Computed values

We ran harmonic transition-state theory on optB88-vdW//rev-vdW-DF2 on the ALD surface step NH3* + Br* → NH2* + HBr* on the Al-terminated γ-TiAl(110) slab (remark: the same calculation in rev-vdW-DF2 missed its lab check on barriers; a lower minimum lies just before the saddle) and found that its log10 k_fwd (s⁻¹ per site, unit coverages) at 200 °C is -2.1, its log10 k_fwd (s⁻¹ per site, unit coverages) at 300 °C is 0.4 and its log10 k_fwd (s⁻¹ per site, unit coverages) at 400 °C is 2.1. When the bond scission of adsorbed Ta(CH3O)5 that gives Ta(CH3O)4* and CH3O* on the Al-terminated (110) surface of Al3Ta is calculated with harmonic transition-state theory on rev-vdW-DF2 (remark: this method missed its lab check on barriers; no saddle, as the path falls straight to the products), the log₁₀ of the forward rate constant k_f (s⁻¹) at 200 °C is 7.0, the log₁₀ of the forward rate constant k_f (s⁻¹) at 300 °C is 7.7, the log₁₀ of the forward rate constant k_f (s⁻¹) at 400 °C is 8.2, the 300 °C reverse rate constant per site at unit coverages, log10(k/s⁻¹) is 6.6 and the log10 of the reaction probability per incident gas molecule at 300 °C is 0.0. We ran harmonic transition-state theory on r2SCAN+rVV10//rev-vdW-DF2 on the reaction SiClI2* → SiClI* + I* on Si-terminated Mo3Si(110) (remark: the same calculation in rev-vdW-DF2 missed its lab check on barriers) and found that its log₁₀ of the forward rate constant k_f (s⁻¹) at 200 °C is 10.6, its log₁₀ of the forward rate constant k_f (s⁻¹) at 300 °C is 11.0, its log₁₀ of the forward rate constant k_f (s⁻¹) at 400 °C is 11.2 and its 300 °C reverse rate constant per site at unit coverages, log10(k/s⁻¹) is 11.0. We ran harmonic transition-state theory on RPBE//rev-vdW-DF2 on the loss of one H atom from adsorbed C2H4 to the Rh(111) surface, leaving CH2CH* and H*, at a carbon precoverage of 4.0 atoms per nm² (periodic surface cell of 1.01 square nanometres) and found that its log₁₀ of the forward rate constant k_f (s⁻¹) at 200 °C is 5.2, its log₁₀ of the forward rate constant k_f (s⁻¹) at 300 °C is 6.4, its log₁₀ of the forward rate constant k_f (s⁻¹) at 400 °C is 7.3 and its 300 °C reverse rate constant per site at unit coverages, log10(k/s⁻¹) is 9.3.